Calculated properties

formula & symmetry & method & net magnetic moment μ [Bohr magnetons per atom] \\
\hline
Sr8Y & I4/mmm & DFT-r2SCAN & 0.1 \\
K$_{2}$MgRh$_{2}$O$_{6}$ & #148 & DFT-r2SCAN & 0.2 \\
Sc$_{11}$Co$_{4}$Al$_{9}$ & #65 & DFT-r2SCAN & 0.0 \\
Mn2ZrTaO8 & Cmmm & r²SCAN+U & 0.0 \\
Ti4MnCo5 & P4/mmm & DFT-r2SCAN & 0.8 \\
Tl$_{2}$USnSe$_{4}$ & #10 & r²SCAN+rVV10 & 0.2 \\
RbLiMnBr4 & P21/m & r²SCAN+U+rVV10 & 0.0 \\
GaCrF$_{3}$ & #2 & r²SCAN+U+rVV10 & 0.0 \\